* bare monoclinic HfO2(001), surface Hf atom (bonded to 5 O, and to N of the adsorbate; 0.8 Å below the adsorbate-free surface's top heavy atom) beside intact adsorbed aniline, coverage 0.95 per nm²: r²SCAN on r²SCAN+rVV10 geometries (remark: the surface is metastable, as it has a lower form) Bader charge of Hf (ground state) 2.60 e, Bader charge of Hf (with the core hole, counting its charge) 2.71 e